First-principles data

| Crystal | Symmetry | Case | Method | Density of states within about 0.4 eV of the Fermi energy [states/eV per atom] |
|---|---|---|---|---|
| 2H-NbTe2 | P63/mmc | neutral Te interstitial, 24-atom cell | optB88-vdW | 0.484 |